{"formula": "fluorine interstitial in the subsurface region of Mo(110)", "case": "F coverage 5.3 atoms/nm² (3 per cell), most weakly bound atom at its most stable site 2.15–4.3 Å below the surface, the rest staying adsorbed", "xc": "rev-vdW-DF2", "remark": "this method missed its lab check on pure metals", "ΔE relative to on-surface F [eV]": 5.14}
{"formula": "subsurface interstitial F under the Si-terminated tetragonal MoSi2(112) surface", "case": "the most weakly bound atom of an adsorbed layer of 4.8 F atoms/nm² (4 per cell), with the others left on the surface, most stable site up to 2.15 Å deep", "xc": "BEEF-vdW on rescaled rev-vdW-DF2 geometries", "remark": "the same calculation in rev-vdW-DF2 missed its lab check on pure metals; a host atom moved far off its site", "ΔE relative to on-surface F [eV]": 3.81}
{"formula": "Si-terminated C54-TiSi2(111) with subsurface interstitial F", "case": "axes a < b < c, the most weakly bound atom of an adsorbed layer of 4.4 F atoms/nm² (3 per cell), with the others left on the surface, most stable site 2.15 to 4.3 Å deep", "xc": "r2SCAN+rVV10 on rescaled rev-vdW-DF2 geometries", "remark": "the same calculation in rev-vdW-DF2 missed its lab check on pure metals; the clean surface is partly reconstructed; reference state: metastable, as a structure with another adatom moved lies lower", "ΔE relative to on-surface F [eV]": 2.90}
{"formula": "interstitial F in the subsurface of Al/Ir-terminated IrAl(110)", "case": "F coverage 9.8 atoms/nm² (5 per cell), most weakly bound atom at its most stable site 2.15–4.3 Å below the surface, the rest staying adsorbed", "xc": "RPBE on rescaled rev-vdW-DF2 geometries", "remark": "the same calculation in rev-vdW-DF2 missed its lab check on pure metals; the layer reconstructs the surface, and other reconstructions may be lower; a whole plane shifted sideways, so it may depend on the slab's size; metastable, as a structure with a displaced host atom lies over 1 eV lower", "ΔE relative to on-surface F [eV]": 4.88}
{"formula": "subsurface interstitial F under the Ni/Si-terminated NiSi(111) surface", "case": "axes b < a < c, the most weakly bound atom of an adsorbed layer of 10.4 F atoms/nm² (8 per cell), with the others left on the surface, most stable site up to 2.15 Å deep", "xc": "BEEF-vdW on rescaled rev-vdW-DF2 geometries", "remark": "the same calculation in rev-vdW-DF2 missed its lab check on pure metals; metastable, as a structure with another adatom moved lies lower; reference state: metastable, as a structure with a displaced host atom lies lower", "ΔE relative to on-surface F [eV]": 3.12}
{"formula": "subsurface interstitial F under the Al/Sc-terminated Al3Sc(111) surface", "case": "the most weakly bound atom of an adsorbed layer of 10.3 F atoms/nm² (9 per cell), with the others left on the surface, most stable site 2.15 to 4.3 Å deep", "xc": "rev-vdW-DF2", "remark": "this method missed its lab check on pure metals; reference state: metastable, as a structure with a displaced host atom lies lower", "ΔE relative to on-surface F [eV]": 2.15}
{"formula": "subsurface interstitial F under the Al(111) surface", "case": "2.0 F atoms/nm², most stable site 2.15 to 4.3 Å deep", "xc": "r2SCAN+rVV10 on rescaled rev-vdW-DF2 geometries", "remark": "the same calculation in rev-vdW-DF2 missed its lab check on pure metals; reference state: has an imaginary mode, so a lower structure may lie near", "ΔE relative to on-surface F [eV]": 1.78}
{"formula": "interstitial F in the subsurface of Al/Ni-terminated NiAl(110)", "case": "1.4 fluorine atoms per nm², in the most stable of the sites lying 2.15 to 4.3 Å under the surface", "xc": "r2SCAN+rVV10 on rescaled rev-vdW-DF2 geometries", "remark": "the same calculation in rev-vdW-DF2 missed its lab check on pure metals; reference state: has an imaginary mode, so a lower structure may lie near", "ΔE relative to on-surface F [eV]": 3.65}
{"formula": "F absorbed interstitially just under the Al-terminated (001) surface of CuAl2 (θ phase)", "case": "F coverage 5.5 atoms/nm² (4 per cell), most weakly bound atom at its most stable site 2.15–5 Å below the surface, the rest staying adsorbed", "xc": "BEEF-vdW on rescaled rev-vdW-DF2 geometries", "remark": "the same calculation in rev-vdW-DF2 missed its lab check on pure metals", "ΔE relative to on-surface F [eV]": 1.61}